According to ωB97M-V without VV10//ωB97X-D3(BJ), gaseous AsCl (name: arsenic monochloride) (remark: not checked against measurements) has a rotationally averaged electronic polarisability in the static limit of 6.77 Å³.
At the ωB97M-V without VV10//ωB97X-D3(BJ) level, gaseous NiOCl (name: chlorooxonickel) (remark: not checked against measurements) shows a rotationally averaged electronic polarisability in the static limit of 6.75 Å³.